Computed values

CsZnAlP2 [C2/m, No. 12] by PET-MAD-S 1.6 (machine-learned potential) (remark: doubtful: the cell is unstable against strain in DFT) → shear modulus (Hill average) 14.61 GPa, Young's modulus (Hill average) 38.30 GPa, Poisson's ratio (Hill average) 0.311, longitudinal speed of sound in a polycrystal 3.788 km/s, transverse speed of sound in a polycrystal 1.985 km/s, elastic Debye temperature 223.9 K